Simulation summary

an O vacancy with added 2 H near the interface of HfO2/SiO2 on Si0.75Ge0.25(001) strained to Si, 0.9 Å into the amorphous SiO2 from interface 1, the upper (001) face of Si0.75Ge0.25 against SiO2 | HSE06 hybrid DFT (remark: one site in one model; not checked against measurements) | binding energy (positive if bound) relative to 2 separate atoms of interstitial H 1.2 Å into the amorphous SiO2 (Fermi level at the VBM of Si0.75Ge0.25) 2.09 eV | binding energy (positive if bound) relative to 2 separate atoms of interstitial H 1.2 Å into the amorphous SiO2 (Fermi level at mid-gap of Si0.75Ge0.25) 1.17 eV | binding energy (positive if bound) relative to 2 separate atoms of interstitial H 1.2 Å into the amorphous SiO2 (Fermi level at the CBM of Si0.75Ge0.25) 0.26 eV